Calculated properties

Crystal & Symmetry & System & Method & Result \\
\hline
δ-Al$_3$Ni$_2$ & P$\bar{3}$m1 & neutral nickel-site vacancy, 30-atom host supercell, Ni-rich regime & MACE-MPA-0 (machine-learned potential) & defect formation enthalpy ΔH$_f$ 1.90 eV \\
TiSi & Cmmm & - & DFT-LDA & mean atomic volume 13.8 A^3/atom \\
cubic Ag$_3$AuCd$_4$Sb$_4$ & P$\bar{4}$3m & - & PET-OMAD-S (machine-learned potential) & Debye temperature from elastic wave velocities 120.2 K \\
GaAlN2 & P3m1 & neutral Al vacancy, 36-atom cell & DFT (PBE) & net μ$_{spin}$ per cell 3 μB; maximum site-projected spin moment 0.239 μB \\